Computed values

ReNi2Zn (Pmmm), on the lattice of MnNi2Zn
functional: PBE
density of states within about 0.2 eV of the Fermi level: 0.976 states/eV per atom
mean Fermi velocity: 2.761 10⁵ m/s

B2 AuZn (Pm-3m)
functional: LDA
density of states within about 0.2 eV of the Fermi level: 0.233 states/eV per atom
mean Fermi velocity: 15.27 10⁵ m/s

SrSbO3 (Pm-3m)
functional: PBEsol
density of states within about 0.2 eV of the Fermi level: 0.141 states/eV per atom

α-ThSi2-type LaSi2 (I41/amd)
functional: WC
density of states within about 0.2 eV of the Fermi level: 0.475 states/eV per atom

Ir2NiCu (P-6m2)
functional: r2SCAN
density of states within about 0.2 eV of the Fermi level: 0.912 states/eV per atom
mean Fermi velocity: 3.309 10⁵ m/s
spin polarisation near the Fermi level: -41.31 %
largest spin moment on one atom: 1.036 μB

CoNiO4 (Amm2)
functional: TPSS
density of states within about 0.2 eV of the Fermi level: 0.589 states/eV per atom

Cs2AuF4 (I4/mmm), +2.4% biaxial strain in the (001) plane
functional: LDA
density of states within about 0.2 eV of the Fermi level: 0.323 states/eV per atom

Cu3SbSe4 (I-42m)
functional: PBEsol
density of states within about 0.2 eV of the Fermi level: 0.302 states/eV per atom